compound, symmetry, system, theory, result
tetragonal V₂MoRu, "P4/mmm, #123", at the lattice parameters of Nb₂MoRu, PBEsol, DOS near EF (about ±0.2 eV) 0.609 states/eV per atom; avg. Fermi velocity vF 3.649 10⁵ m/s
tetragonal BaSn₃Pd, "I4mm, #107", -, optB88-vdW, DOS near EF (about ±0.2 eV) 0.371 states/eV per atom
cubic Laves phase TiCr₂, -, strained +2.25% in shear between [001] and [110], WC, DOS near EF (about ±0.2 eV) 0.553 states/eV per atom
VNi2Zn, P4/mmm, -, HSE03, DOS near EF (about ±0.2 eV) 0.423 states/eV per atom; avg. Fermi velocity vF 4.914 10⁵ m/s
rhombohedral VInO₂, "R-3m, #166", -, MS-B86bl, DOS near EF (about ±0.2 eV) 0.514 states/eV per atom; avg. Fermi velocity vF 2.150 10⁵ m/s; spin polarization ratio near the Fermi energy 78.92 %; maximum local spin moment 1.711 Bohr magnetons
orthorhombic HfZrCSi, "Pmn2₁, #31", -, r²SCAN, DOS near EF (about ±0.2 eV) 0.452 states/eV per atom
BaMgIn3, I-4m2, +1% biaxial strain in the (001) plane, M06-SX, DOS near EF (about ±0.2 eV) 0.256 states/eV per atom; energy difference ΔE with respect to the unstrained lattice 0.851 meV per atom; average in-plane stress (tensile positive) 0.423 GPa
orthorhombic LaYSn₂, "Amm2, #38", -, LDA, DOS near EF (about ±0.2 eV) 0.659 states/eV per atom; avg. Fermi velocity vF 3.737 10⁵ m/s